DFT results

* baddeleyite-type hafnium oxide, N<sub>O</sub>–Sc<sub>Hf</sub>, charge -1, spin 1/2, on the O site with 4 Hf at a mean 2.20 Å, about C1 symmetry, nucleus: N with 3 Hf at 2.13 to 2.19 Å and 1 Sc at 2.53 Å, part of the defect and with the most spin: hybrid DFT (HSE06) (remark: this charge is never the stable one) nitrogen-14 hyperfine interaction tensor eigenvalue closest to zero -19.4 MHz, nitrogen-14 hyperfine interaction tensor eigenvalue with the middle absolute value -19.9 MHz, largest-magnitude principal component of the nitrogen-14 hyperfine interaction 87.5 MHz, core contribution to A<sub>iso</sub>(¹⁴N) -36.1 MHz
* wurtzite aluminum nitride, Zr<sub>Al</sub>–V<sub>Al</sub>, charge 0, spin 1, about Cs symmetry, nucleus: N with 4 Al at 1.88 to 1.90 Å, 2.91 Å from the atom with the most spin, mean of 2 alike: hybrid DFT (HSE06) nitrogen-14 hyperfine interaction tensor eigenvalue closest to zero 0.90 MHz, nitrogen-14 hyperfine interaction tensor eigenvalue with the middle absolute value 0.91 MHz, largest-magnitude principal component of the nitrogen-14 hyperfine interaction 3.83 MHz, core contribution to A<sub>iso</sub>(¹⁴N) -0.87 MHz
* wurtzite gallium nitride, Be<sub>Ga</sub>–Mg<sub>Ga</sub>, charge -1, spin 1/2, about C1 symmetry, nucleus: N with 1 Be at 1.83 Å, 2 Ga at 1.96 to 1.97 Å and 1 Mg at 2.21 Å, with the most spin: hybrid DFT (HSE06) nitrogen-14 hyperfine interaction tensor eigenvalue closest to zero -9.89 MHz, nitrogen-14 hyperfine interaction tensor eigenvalue with the middle absolute value -10.3 MHz, largest-magnitude principal component of the nitrogen-14 hyperfine interaction 86.8 MHz, core contribution to A<sub>iso</sub>(¹⁴N) -32.8 MHz
* wurtzite zinc oxide (P6<sub>3</sub>mc, no. 186), N<sub>O</sub>–Na<sub>Zn</sub>, charge +2, spin 1, about C1 symmetry, nucleus: N with 1 O at 1.25 Å, 2 Zn at 2.08 to 2.10 Å and 1 Na at 2.77 Å, part of the defect and with the most spin: hybrid DFT (HSE06) nitrogen-14 hyperfine interaction tensor eigenvalue closest to zero -14.2 MHz, nitrogen-14 hyperfine interaction tensor eigenvalue with the middle absolute value 28.8 MHz, largest-magnitude principal component of the nitrogen-14 hyperfine interaction 43.3 MHz, core contribution to A<sub>iso</sub>(¹⁴N) -32.2 MHz
* hexagonal boron nitride, Al<sub>B</sub>–Al<sub>B</sub>, at the measured lattice, charge +1, spin 1/2, about C2 symmetry, nucleus: N with 3 B at 1.43 to 1.47 Å, 2.42 Å from the atom with the most spin, mean of 2 alike: hybrid DFT (HSE06) nitrogen-14 hyperfine interaction tensor eigenvalue closest to zero 2.03 MHz, nitrogen-14 hyperfine interaction tensor eigenvalue with the middle absolute value 2.27 MHz, largest-magnitude principal component of the nitrogen-14 hyperfine interaction 7.77 MHz, core contribution to A<sub>iso</sub>(¹⁴N) -1.67 MHz
* sinoite (disilicon dinitride oxide), B<sub>Si</sub>–P<sub>Si</sub>, charge +1, spin 1/2, about C1 symmetry, nucleus: N with 1 B at 1.66 Å and 2 Si at 1.81 to 1.82 Å, with the most spin: hybrid DFT (HSE06) (remark: not fully relaxed) nitrogen-14 hyperfine interaction tensor eigenvalue closest to zero -6.95 MHz, nitrogen-14 hyperfine interaction tensor eigenvalue with the middle absolute value -7.11 MHz, largest-magnitude principal component of the nitrogen-14 hyperfine interaction 109 MHz, core contribution to A<sub>iso</sub>(¹⁴N) -38.6 MHz
* beta-silicon nitride (P6<sub>3</sub>/m, no. 176), Al<sub>Si</sub>–Si<sub>N</sub>, charge +1, spin 1/2, on the N site with 3 Si at a mean 1.73 Å, about C1 symmetry, nucleus: N with 2 Si at 1.70 to 1.71 Å and 1 Al at 1.78 Å, 2.94 Å from the atom with the most spin: hybrid DFT (HSE06) (remark: this charge is never the stable one) nitrogen-14 hyperfine interaction tensor eigenvalue closest to zero 19.2 MHz, nitrogen-14 hyperfine interaction tensor eigenvalue with the middle absolute value 19.4 MHz, largest-magnitude principal component of the nitrogen-14 hyperfine interaction 31.7 MHz, core contribution to A<sub>iso</sub>(¹⁴N) -3.74 MHz
* α-alumina (R-3c, no. 167), F<sub>O</sub>–N<sub>O</sub>, charge +1, spin 1/2, about C1 symmetry, nucleus: N with 4 Al at 1.88 to 2.10 Å, part of the defect and with the most spin: hybrid DFT (HSE06) nitrogen-14 hyperfine interaction tensor eigenvalue closest to zero -18.2 MHz, nitrogen-14 hyperfine interaction tensor eigenvalue with the middle absolute value -18.3 MHz, largest-magnitude principal component of the nitrogen-14 hyperfine interaction 96.9 MHz, core contribution to A<sub>iso</sub>(¹⁴N) -37.5 MHz
* C (Fd-3m), B on C's site next to N on C's site, charge -1, spin 1/2, about Cs symmetry, nucleus: N with 2 C at 1.45 Å and 1 B at 1.52 Å, part of the defect, 2.0 Å from the atom with the most spin: hybrid DFT (HSE06) nitrogen-14 hyperfine interaction tensor eigenvalue closest to zero 83.3 MHz, nitrogen-14 hyperfine interaction tensor eigenvalue with the middle absolute value 83.5 MHz, largest-magnitude principal component of the nitrogen-14 hyperfine interaction 120 MHz, core contribution to A<sub>iso</sub>(¹⁴N) -11.1 MHz
* cubic yttrium oxide (Ia-3, no. 206), Ge<sub>Y</sub>–N<sub>O</sub>, charge +3, spin 1/2, on the Y site with 6 O at a mean 2.28 Å, about C1 symmetry, nucleus: N with 1 O at 1.35 Å, 1 Ge at 1.90 Å and 1 Y at 3.13 Å, part of the defect and with the most spin: hybrid DFT (HSE06) nitrogen-14 hyperfine interaction tensor eigenvalue closest to zero -4.30 MHz, nitrogen-14 hyperfine interaction tensor eigenvalue with the middle absolute value -7.62 MHz, largest-magnitude principal component of the nitrogen-14 hyperfine interaction 105 MHz, core contribution to A<sub>iso</sub>(¹⁴N) -37.2 MHz